DFT results

compound & space group & system & theory & remark & result \\
\hline
the aqueous oxidation of the Ga-P bond of Ga(OH)2(H2O)-PH2 (a cluster model of GaP) by H2O2 & - & no further explicit waters, etchant at 1 mol/L, multistep oxidation & PBE0-D3(BJ)/SMD//B3LYP-D4 & this method missed its lab check; the change with temperature is unreliable; B3LYP-D4 and ωB97M-V disagree, so the saddle may be misplaced; the metal has fewer neighbors than in many solids, so may react far more easily than its film; the metal may hold too few waters; ωB97M-V's barriers on metals are below measured ones & log10 of the Eyring rate per bond in s⁻¹ (80 °C, 1 mol/L of etchant) -0.6 \\
O vacancy with added 2 H near the interface of La-doped HfO2/SiO2 on Si(001) & - & depth 0.2 Å in the amorphous HfO$_2$, from interface 2 (the first interface between SiO$_2$ and HfO$_2$) & HSE06 & one site in one model; not checked against measurements & binding energy (positive if bound) relative to 2 free H atoms (charge +1 before and after) 4.40 eV; binding energy (positive if bound) relative to 2 free H atoms (charge 0 before and after) 5.32 eV \\
CHOH adsorbate on Ru(0001) with a preadsorbed Me-amd density of 3.1 nm⁻² & - & 1.59 nm² cell, Me-amd: N,N'-dimethylacetamidinate & rev-vdW-DF2 & this method missed its lab check on clean surfaces; an adsorbed state may be short-lived & formation energy (against CH4(g), H2O(g) and H2(g)) 1.44 eV \\
m-HfO$_2$ & - & S–Sn complex ($\mathrm{S_{O}}$–$\mathrm{Sn_{Hf}}$), charge state +1, total spin 1/2, O site with CN = 3 (avg. O–Hf 2.08 Å), point group ≈ C1 & DD-PBE0 on HSE06 geometries & this charge is never the stable one & net spin on all the Hf atoms 0.02 electrons; net spin on all the O atoms 0.50 electrons; net spin on all the S atoms 0.48 electrons; net spin on all the Sn atoms 0.00 electrons \\
substrate-free GeO$_2$ film (tetragonal rutile, P42/mnm) with (101) orientation and 6 layers of cations & - & 2×1 lateral supercell (A = 46 Å²), top and bottom surfaces each carrying 6 H$_2$O & r2SCAN+rVV10 & the same calculation in HSE06 missed its lab check; some molecules are loosely bound and turn easily; sensitive to the arrangement of H; the k-mesh can miss a band edge & ionisation energy (from the bulk band edge, mean of both faces) 6.28 eV \\
PbS & Fm-3m & (111) surface, 17.3 Å slab, with a stepped cut in a cell of 8.45 × 8.45 Å at 60°, on one of the slab's two faces, for the S atom 1.46 Å below the outermost atom & r2SCAN & may depend on the slab's thickness & Bader charge -1.00 e; shortest S-Pb distance 2.703 Å \\
the gas-phase dissociative electron attachment e⁻ + CrCp(CO)(NO) → CrCp(CO)⁻ + NO & - & - & PBE0-D3(BJ)//ωB97X-D3(BJ) & not checked against measurements; a structure keeps a stray imaginary mode & thermochemical threshold energy at 0 K 1.69 eV \\
P diffusion along the coincidence interface of Rh(111) with Si-terminated 3C-SiC(111) & - & matched at 4:3 surface cells, rotated by 30°, SiC strained by 0.7% and 0.7% & RPBE & the same calculation in r2SCAN missed its lab check; an idealized interface & migration barrier of the pair of substitutional P and a vacancy on Rh sites (along [-101]) 0.69 eV; migration barrier of the pair of substitutional P and a vacancy on Rh sites (along [1-21]) 0.69 eV; migration barrier of the P interstitial or interstitialcy (along [-101]) 1.29 eV; migration barrier of the P interstitial or interstitialcy (along [1-21]) 1.29 eV \\